DFT results

ZnO (F-43m), -4.5% uniaxial strain along [111], other dimensions held by Tersoff (force field) => total energy per atom referenced to zero strain 16.93 meV atom⁻¹, uniaxial stress (tension positive) -10.35 GPa
Ti4CN3 (Pm-3m, no. 221) by PET-OMAD-S (machine-learned potential) => mean atomic volume 9.4 Å³ per atom